First-principles data

formula & method & remark & result \\
\hline
one HF molecule on free-standing graphene with a hexavacancy formed by removing one six-membered ring & r2SCAN+rVV10 & r2SCAN+rVV10 missed its lab check on the few such cases measured; one such state, which may not be the lowest & relative energy of the dissociated chemisorbed state (free-gas reference) -4.06 eV \\
one H2O molecule on free-standing monolayer 1H-MoS2 with a hole of one ring (three Mo and three S columns) & RPBE-D3(0) on r2SCAN+rVV10 geometries & r2SCAN+rVV10 missed its lab check on the few such cases measured; the empty sheet may be in a higher spin state; the gas bonds to the opening on its way, and may stay there; the molecule can also react with the sheet; partly strain, at r2SCAN+rVV10's lattice constant; only a gas that has settled in a well meets a barrier & ΔE (free gas → permeation TS) -1.32 eV \\